| Crystal | Space group | Theory | Result |
|---|---|---|---|
| Mg3Ta2O8 | C2/c | r2SCAN + SOC | valence spin splitting 0.00 meV; valence spin splitting coefficient α 0.00 eV Å; conduction spin splitting 0.00 meV; conduction spin splitting coefficient α 0.00 eV Å |
| AgAlO4Si | I-4 | r2SCAN + SOC | valence spin splitting 55 meV; conduction spin splitting 0.00 meV |
| Rb2UO2S2 | C2/m | r2SCAN + SOC | valence spin splitting 0.00 meV; valence spin splitting coefficient α 0.00 eV Å; conduction spin splitting 0.00 meV; conduction spin splitting coefficient α 0.00 eV Å |
| C18H28N2O2 | P-1 | r2SCAN + SOC | valence spin splitting 0.00 meV; valence spin splitting coefficient α 0.00 eV Å; conduction spin splitting 0.00 meV; conduction spin splitting coefficient α 0.00 eV Å |
| LiYCdBr6 | P-31c | r2SCAN + SOC | valence spin splitting 0.00 meV; valence spin splitting coefficient α 0.00 eV Å; conduction spin splitting 0.00 meV; conduction spin splitting coefficient α 0.00 eV Å |
| Mg3(PO4)2·22H2O | P-1 | r2SCAN + SOC | valence spin splitting 0.00 meV; valence spin splitting coefficient α 0.00 eV Å; conduction spin splitting 0.00 meV; conduction spin splitting coefficient α 0.00 eV Å |
| C6H4BaN2O5 | P-1 | r2SCAN + SOC | valence spin splitting 0.00 meV; valence spin splitting coefficient α 0.00 eV Å; conduction spin splitting 0.00 meV; conduction spin splitting coefficient α 0.00 eV Å |
| Al2O5Si | Pm | r2SCAN + SOC | valence spin splitting 0.00 meV; conduction spin splitting 0.00 meV |